O vacancy in a TaC(001)/monoclinic HfO2(001)/TaC(001) stack, 6.3 Å from the electrode's outer plane at interface 2, in the monoclinic HfO2, at a site bonded to 3 Hf, 7.5×10¹³ per cm²; HSE06 hybrid DFT (remark: one site in one model; not checked against measurements); defect formation energy at the electrode Fermi level, referenced to O2 molecules: 6.21 eV; O scavenging energy, site to electrode interstitial (negative if favorable): 7.69 eV; ΔE_scav for O from this site into a C vacancy already present in the electrode (< 0 favourable): 3.92 eV; ΔE_seg of O from this site to the nearer interface (negative = favourable): 1.56 eV
interstitial O in a heterostructure of monoclinic HfO2(001) between Ti3AlC(001) electrodes, 1.9 Å from the electrode's outer plane at interface 1, 7.5×10¹³ per cm²; LAK (remark: one site in one model; not checked against measurements); defect formation energy at the electrode Fermi level, referenced to O2 molecules: -5.55 eV
interstitial O in a stack of monoclinic HfO2(010) between Mo(110) electrodes with 5.6 more O per nm², 6.4 Å from the electrode's outer plane at interface 1, in the monoclinic HfO2, 9.4×10¹³ per cm²; HSE06 hybrid DFT (remark: one site in one model; the defect moves or rebonds away from this site; includes a wider rearrangement of the stack; a lone defect's would differ; only one void was searched; not checked against measurements); defect formation energy at the electrode Fermi level, referenced to O2 molecules: -1.78 eV
Cl_i in a supercell of m-ZrO2(010) between TiN(001) electrode slabs with an added 5.5 O per nm², 2.3 Å from the electrode's outer plane at interface 1, 9.2×10¹³ per cm²; LAK (remark: one site in one model; not checked against measurements); defect formation energy at the electrode Fermi level, referenced to Cl2 molecules: 0.53 eV
interstitial O in a stack of orthorhombic Hf0.5Zr0.5O2 between TiN(111) electrodes, 1.2 Å from the electrode's outer plane at interface 2, 6.3×10¹³ per cm²; HSE06 hybrid DFT (remark: one site in one model; run without spin; not checked against measurements); defect formation energy at the electrode Fermi level, referenced to O2 molecules: -5.50 eV
interstitial F in a stack of amorphous HfO2 between TiN(001) electrodes with 5.2 more O per nm², 2.3 Å inside the electrode from interface 1, 8.6×10¹³ per cm²; DFT (PBEsol) (remark: one site in one model; the defect moves or rebonds away from this site; only metastable here; includes a wider rearrangement of the stack; not checked against measurements); defect formation energy at the electrode Fermi level, referenced to F2 molecules: 0.99 eV
interstitial O in a stack of orthorhombic Hf0.5Zr0.5O2 between W(001) electrodes with 6.0 more O per nm², 1.9 Å from the electrode's outer plane at interface 1, 7.5×10¹³ per cm²; DFT (PBEsol) (remark: one site in one model; the defect moves or rebonds away from this site; not checked against measurements); defect formation energy at the electrode Fermi level, referenced to O2 molecules: -4.15 eV
F substituting for O in a stack of amorphous SiO2 sandwiched between W(110) electrodes, with 1.8 nm⁻² of excess O, 3.0 Å from the electrode's outer plane at interface 1, at a site bonded to 1 Si + 2 W, 8.8×10¹³ per cm²; DFT (PBEsol) (remark: one site in one model; the defect moves or rebonds away from this site; includes a wider rearrangement of the stack; not checked against measurements); ΔEf at the gate-electrode Fermi level, F2 and O2 molecules as references: -0.65 eV
F on O's site in a stack of amorphous ZrO2 between Pt(111) electrodes, 2.4 Å from the electrode's outer plane at interface 1, at a site bonded to 1 Pt + 3 Zr, 9.9×10¹³ per cm²; HSE06 hybrid DFT (remark: one site in one model; includes a wider rearrangement of the stack; run without spin; not checked against measurements); ΔEf at the gate-electrode Fermi level, F2 and O2 molecules as references: -1.06 eV
interstitial O in a stack of a-SiO2 between Ru(0001) electrodes, O-enriched by 1.1 per nm², 1.2 Å from the electrode's outer plane at interface 1, 10.5×10¹³ per cm²; r2SCAN meta-GGA (remark: one site in one model; not checked against measurements); defect formation energy at the electrode Fermi level, referenced to O2 molecules: -3.20 eV
interstitial O atom in a symmetric Mo(110)/amorphous Al2O3/Mo(110) structure, 2.1 Å from the electrode's outer plane at interface 1, 8.9×10¹³ per cm²; DFT (PBEsol) (remark: one site in one model; not checked against measurements); defect formation energy at the electrode Fermi level, referenced to O2 molecules: -4.21 eV
N on O's site in a stack of amorphous Al2O3 between TaN(001) electrodes, 2.1 Å from the electrode's outer plane at interface 1, at a site bonded to 2 Al + 1 Ta, 8.0×10¹³ per cm²; HSE06 hybrid DFT (remark: one site in one model; not checked against measurements); ΔEf at the gate-electrode Fermi level, N2 and O2 molecules as references: 2.64 eV
Al substituting for Si in a stack of amorphous SiO2 sandwiched between TiN(001) electrodes, with 1.7 nm⁻² of excess O, 2.1 Å from the electrode's outer plane at interface 1, at a site bonded to 1 N + 3 O, 8.6×10¹³ per cm²; HSE06 hybrid DFT (remark: one site in one model; a hybrid's energy for a metal is a doubtful reference; not checked against measurements); formation energy at the electrode's Fermi level (against fcc Al and Si): -1.43 eV
interstitial O in a TiN(001)/a-Ta2O5/TiN(001) stack, 2.2 Å inside the electrode from interface 1, 8.6×10¹³ per cm²; LAK (remark: one site in one model; the defect moves or rebonds away from this site; not checked against measurements); defect formation energy at the electrode Fermi level, referenced to O2 molecules: 0.55 eV
W on Al's site in a stack of amorphous Al2O3 between W(110) electrodes with 6.2 more O per nm², 2.4 Å from the electrode's outer plane at interface 1, at a site bonded to 4 O, 8.8×10¹³ per cm²; HSE06 hybrid DFT (remark: one site in one model; includes another atom's leaving its site; a hybrid's energy for a metal is a doubtful reference; not checked against measurements); formation energy at the electrode's Fermi level (against bcc W and fcc Al): 5.57 eV
N on O's site in a stack of amorphous HfO2 between TaN(001) electrodes, 2.1 Å from the electrode's outer plane at interface 1, at a site bonded to 3 Hf + 1 Ta, 8.0×10¹³ per cm²; r2SCAN meta-GGA (remark: one site in one model; not checked against measurements); ΔEf at the gate-electrode Fermi level, N2 and O2 molecules as references: 2.39 eV
interstitial O in a stack of amorphous Al2O3 between Ru(0001) electrodes, 8.3 Å from the electrode's outer plane at interface 1, in the amorphous Al2O3, 10.5×10¹³ per cm²; r2SCAN meta-GGA (remark: one site in one model; includes a wider rearrangement of the stack; a lone defect's would differ; only one void was searched; not checked against measurements); defect formation energy at the electrode Fermi level, referenced to O2 molecules: -2.58 eV
H doping on the O site in an amorphous HfO2 capacitor stack with Ru(0001) electrodes on both sides, 1.0 Å from the electrode's outer plane at interface 1, at a site bonded to 3 Hf + 1 Ru, 10.5×10¹³ per cm²; LAK (remark: one site in one model; the defect moves or rebonds away from this site; not checked against measurements); ΔEf at the gate-electrode Fermi level, H2 and O2 molecules as references: 3.44 eV
oxygen vacancy in TiN(001)/a-Al2O3/TiN(001) stack with 5.2 extra O atoms per nm², 5.9 Å from the electrode's outer plane at interface 1, in the amorphous Al2O3, at a site bonded to 3 Al, 8.6×10¹³ per cm²; LAK (remark: one site in one model; includes a wider rearrangement of the stack; a lone defect's would differ; not checked against measurements); defect formation energy at the electrode Fermi level, referenced to O2 molecules: 5.95 eV; O scavenging energy, site to electrode interstitial (negative if favorable): 7.66 eV; ΔE_scav for O from this site into a N vacancy already present in the electrode (< 0 favourable): 1.21 eV; ΔE_seg of O from this site to the nearer interface (negative = favourable): 3.34 eV